Calculated properties

* CsLaZnTe3 [Cmcm]: r2SCAN+rVV10 lattice thermal conductivity along a at 300 K by the Boltzmann equation in r2SCAN 1.40 W/(m K), lattice thermal conductivity along b at 300 K by the Boltzmann equation in r2SCAN 0.39 W/(m K), lattice thermal conductivity along c at 300 K by the Boltzmann equation in r2SCAN 0.80 W/(m K), free path beyond which half of the heat is carried at 300 K by the Boltzmann equation in r2SCAN 11.5 nm, mean lattice thermal conductivity with one isotope of each element at 300 K by the Boltzmann equation in r2SCAN 0.87 W/(m K), share of the heat-carrying phonons' scattering that is by four-phonon collisions at 300 K by the Boltzmann equation in r2SCAN 12.7 %
* spinel cobalt chromite [Fd-3m], double counting: following, kelvin: 600: r2SCAN+DMFT at 600 K magnetic ions' share of the states at the poorer edge of the gap by DMFT, taken as 0 if there is no gap or a wide band sets it 57 %